Crystal  Space group  System  Theory  Remark  Result  experimental value
BaInGaF$_{6}$ (barium indium gallium fluoride)  P3m1, no. 156  point defect Si$_{\mathrm{Ga}}$  DD-RSH-CAM  -  E(-1/+1) - E$_{VBM}$ 4.98 eV; E$_{CBM}$ - E(-1/+1) 1.37 eV  -
K$_{2}$AuP (potassium gold phosphide)  Cmcm, no. 63  point defect V$_{\mathrm{P}}$  HSE06  -  E(0/+1) - E$_{VBM}$ 1.46 eV; E$_{CBM}$ - E(0/+1) 0.04 eV  -
GaPoBr  P2$_{1}$/c, no. 14  point defect V$_{\mathrm{Po}}$  DD-RSH-CAM  -  E(0/+2) - E$_{VBM}$ 0.96 eV; E$_{CBM}$ - E(0/+2) 1.68 eV  -
Ca$_{3}$AlN$_{3}$ (calcium aluminum nitride)  P2$_{1}$/c, no. 14  point defect N$_{\mathrm{Al}}$  HSE06  -  E(-3/-2) - E$_{VBM}$ 2.57 eV; E$_{CBM}$ - E(-3/-2) 1.08 eV; E(-4/-3) - E$_{VBM}$ 2.85 eV; E$_{CBM}$ - E(-4/-3) 0.79 eV  -
tri-α-PbO2-type zinc tantalate  -  point defect Ta$_{\mathrm{Zn}}$  r2SCAN with HSE06 band edges  further charges may be stable  E(+1/+3) - E$_{VBM}$ 4.17 eV; E$_{CBM}$ - E(+1/+3) 0.49 eV  -
ordered Cd$_{0.25}$Zn$_{0.75}$Se  P-43m, no. 215  point defect Li$_{\mathrm{Cd}}$  HSE06  further charges may be stable  E(-1/+1) - E$_{VBM}$ 0.14 eV; E$_{CBM}$ - E(-1/+1) 1.96 eV  -
ordered Hg$_{0.5}$Zn$_{0.5}$S  Pmn2$_{1}$, no. 31  point defect Li$_{\mathrm{Hg}}$  HSE06  -  E(-1/0) - E$_{VBM}$ 0.03 eV; E$_{CBM}$ - E(-1/0) 1.46 eV  -
InNbO4  P2/c  In on Nb's site  HSE06  -  E(+3/+4) - E$_{VBM}$ 0.23 eV; E$_{CBM}$ - E(+3/+4) 4.64 eV; E(+2/+3) - E$_{VBM}$ 0.48 eV; E$_{CBM}$ - E(+2/+3) 4.39 eV; E(0/+2) - E$_{VBM}$ 1.15 eV; E$_{CBM}$ - E(0/+2) 3.73 eV  -
alpha-gallia  -  point defect Mg$_{\mathrm{Ga}}$  r2SCAN with HSE06 band edges  -  E(-1/0) - E$_{VBM}$ 1.02 eV; E$_{CBM}$ - E(-1/0) 3.60 eV  Ga2O3 (β, C2/m): defect level above the valence band 1.1 eV (single crystal, for Mg, acceptor (0/-), level assumed equal to activation energy, resistivity activation energy), defect level above the valence band 1.05 eV (for Mg, acceptor, peak specific to Mg doping, approximate, PICTS)
Ca$_{2}$TiO$_{4}$ (calcium titanium oxide)  Pnma, no. 62  point defect Ti$_{\mathrm{Ca}}$, Wyckoff position 4a (0, 0, 0)  r2SCAN with HSE06 band edges  further charges may be stable  E(+1/+2) - E$_{VBM}$ 3.02 eV; E$_{CBM}$ - E(+1/+2) 2.81 eV; E(0/+1) - E$_{VBM}$ 4.53 eV; E$_{CBM}$ - E(0/+1) 1.30 eV; E(-1/0) - E$_{VBM}$ 5.67 eV; E$_{CBM}$ - E(-1/0) 0.17 eV  -
La$_{6}$WO$_{12}$ (lanthanum tungsten oxide)  R-3, no. 148  point defect Co$_{\mathrm{W}}$  r2SCAN with HSE06 band edges  further charges may be stable  E(+1/+2) - E$_{VBM}$ 0.98 eV; E$_{CBM}$ - E(+1/+2) 3.59 eV; E(-1/+1) - E$_{VBM}$ 1.24 eV; E$_{CBM}$ - E(-1/+1) 3.33 eV; E(-2/-1) - E$_{VBM}$ 1.76 eV; E$_{CBM}$ - E(-2/-1) 2.80 eV  -
ordered Hf$_{0.5}$Zr$_{0.5}$O$_{2}$  Pc, no. 7  La$_{\mathrm{Hf}}$-Ti$_{\mathrm{Hf}}$ associate, alloy with ordered site occupancy  r2SCAN  -  E(-1/0) - E$_{VBM}$ 0.21 eV; E(-2/-1) - E$_{VBM}$ 3.56 eV; E(-3/-2) - E$_{VBM}$ 4.34 eV  -
PdSe2  P21/c  I on Se's site  HSE06  -  E(0/+1) - E$_{VBM}$ 0.37 eV; E$_{CBM}$ - E(0/+1) 0.67 eV; E(-1/0) - E$_{VBM}$ 0.86 eV; E$_{CBM}$ - E(-1/0) 0.18 eV  -
Cs$_{2}$LiScCl$_{6}$ (cesium lithium scandium chloride)  R-3m, no. 166  point defect O$_{\mathrm{Cl}}$, 18h site at (0.16, 0.84, 0.04)  HSE06  further charges may be stable  E(-1/+1) - E$_{VBM}$ 1.69 eV; E$_{CBM}$ - E(-1/+1) 3.73 eV  -
wurtz-stannite ZnAg$_{2}$SiS$_{4}$  -  point defect Al$_{\mathrm{Zn}}$  DD-RSH-CAM  further charges may be stable  E(-1/+1) - E$_{VBM}$ 2.93 eV; E$_{CBM}$ - E(-1/+1) 0.13 eV  -
alpha-quartz-type GaAsO4  P3121  As on Ga's site  r2SCAN with HSE06 band edges  further charges may be stable  E(0/+2) - E$_{VBM}$ 2.64 eV; E$_{CBM}$ - E(0/+2) 2.76 eV  -
ordered In$_{0.25}$Al$_{0.75}$P  P-43m, no. 215  point defect V$_{\mathrm{In}}$  r2SCAN with HSE06 band edges  further charges may be stable  E(0/+3) - E$_{VBM}$ 0.90 eV; E$_{CBM}$ - E(0/+3) 1.51 eV; E(-1/0) - E$_{VBM}$ 0.96 eV; E$_{CBM}$ - E(-1/0) 1.45 eV; E(-3/-2) - E$_{VBM}$ 1.83 eV; E$_{CBM}$ - E(-3/-2) 0.58 eV  -
Rb2TbScTe4  P2/m  Fe on Sc's site  HSE06  4f levels left out  E(-1/0) - E$_{VBM}$ 0.40 eV; E$_{CBM}$ - E(-1/0) 1.32 eV  -
Cu2Ga2Se3S  C2  interstitial H  r2SCAN with HSE06 band edges  -  E(-1/+1) - E$_{VBM}$ 1.01 eV; E$_{CBM}$ - E(-1/+1) 0.52 eV  -
KCaF3  Pnma  F vacancy, site 4c at 0.47 0.25 0.58  DD-RSH-CAM  -  E(0/+1) - E$_{VBM}$ 10.13 eV; E$_{CBM}$ - E(0/+1) 3.19 eV; E(-1/0) - E$_{VBM}$ 11.65 eV; E$_{CBM}$ - E(-1/0) 1.67 eV  -
CuInZrSe3  Cmcm  In vacancy  HSE06  -  E(-1/0) - E$_{VBM}$ 0.00 eV; E$_{CBM}$ - E(-1/0) 0.79 eV  -
diamond cubic silicon  Fd-3m, no. 227  point defect Cl$_{\mathrm{i}}$  HSE06  -  E(0/+1) - E$_{VBM}$ 1.07 eV; E$_{CBM}$ - E(0/+1) 0.07 eV  -
BaAsF$_{7}$  P-1, no. 2  point defect Y$_{\mathrm{Ba}}$  HSE06  -  E(-1/+1) - E$_{VBM}$ 4.05 eV; E$_{CBM}$ - E(-1/+1) 2.34 eV  -
K2Sn(NH2)6  R-3  Al on Sn's site  r2SCAN with HSE06 band edges  -  E(-1/0) - E$_{VBM}$ 2.42 eV; E$_{CBM}$ - E(-1/0) 1.42 eV  -
ordered In$_{1.5}$Al$_{0.5}$O$_{3}$  R-3, no. 148  point defect O$_{\mathrm{i}}$  HSE06  further charges may be stable  E(0/+1) - E$_{VBM}$ 0.85 eV; E$_{CBM}$ - E(0/+1) 2.49 eV; E(-2/0) - E$_{VBM}$ 3.10 eV; E$_{CBM}$ - E(-2/0) 0.24 eV  -
olivine magnesium orthogermanate  -  point defect Ge$_{\mathrm{Mg}}$, Wyck. 4c, x/a = 0.22, y/b = 0.25, z/c = 0.49  DD-RSH-CAM  further charges may be stable  E(0/+2) - E$_{VBM}$ 5.19 eV; E$_{CBM}$ - E(0/+2) 2.43 eV  -
BiSc(BO3)2  R-3  O vacancy  DD-RSH-CAM  further charges may be stable  E(0/+2) - E$_{VBM}$ 4.17 eV; E$_{CBM}$ - E(0/+2) 2.18 eV  -
ε-bismuth trioxide  -  point defect S$_{\mathrm{O}}$, 8e (0.13, 0.06, 0.83)  DD-RSH-CAM  further charges may be stable  E(+3/+4) - E$_{VBM}$ 0.07 eV; E$_{CBM}$ - E(+3/+4) 3.88 eV; E(+2/+3) - E$_{VBM}$ 1.14 eV; E$_{CBM}$ - E(+2/+3) 2.80 eV; E(0/+2) - E$_{VBM}$ 1.95 eV; E$_{CBM}$ - E(0/+2) 1.99 eV  -
wurtz-stannite CdLi$_{2}$SiS$_{4}$  -  point defect V$_{\mathrm{S}}$, 4b position, fractional coordinates 0.22, 0.83, 0.88  r2SCAN with HSE06 band edges  further charges may be stable  E(+1/+2) - E$_{VBM}$ 1.62 eV; E$_{CBM}$ - E(+1/+2) 2.24 eV; E(0/+1) - E$_{VBM}$ 1.67 eV; E$_{CBM}$ - E(0/+1) 2.20 eV; E(-1/0) - E$_{VBM}$ 3.48 eV; E$_{CBM}$ - E(-1/0) 0.39 eV  -
monoclinic hafnium dioxide  -  C$_{\mathrm{O}}$-Nb$_{\mathrm{Hf}}$ associate  PBE0  -  E(+3/+4) - E$_{VBM}$ 2.56 eV; E(+2/+3) - E$_{VBM}$ 2.93 eV; E(-1/+2) - E$_{VBM}$ 3.04 eV; E(-2/-1) - E$_{VBM}$ 5.36 eV; E(-3/-2) - E$_{VBM}$ 5.88 eV  -
ZnBe$_{2}$Se$_{3}$ (zinc beryllium selenide)  Cc, no. 9  point defect Be$_{\mathrm{i}}$  HSE06  -  E(+1/+2) - E$_{VBM}$ 2.55 eV; E$_{CBM}$ - E(+1/+2) 0.98 eV; E(-2/-1) - E$_{VBM}$ 2.81 eV; E$_{CBM}$ - E(-2/-1) 0.73 eV  -
α-quartz GeO2  P3121  P on Ge's site  r2SCAN  the host may rearrange around P_Ge(-1)  E(-1/+1) - E$_{VBM}$ 4.36 eV  -